r²SCAN+rVV10 gives Mn1 Sn2 Te6 Tl3 (C2/m) a magnetic moment of 0.3 μB/atom.

r²SCAN predicts that Sc3Bi (I4/mmm) has a magnetic moment of 0.4 μB/atom.

r²SCAN gives B4 Cr1 Ti1 (Immm) a magnetic moment of 0.3 μB/atom.

r²SCAN+U predicts that Li1 Ni1 O4 Rh1 (Imma) has a magnetic moment of 0.0 μB/atom.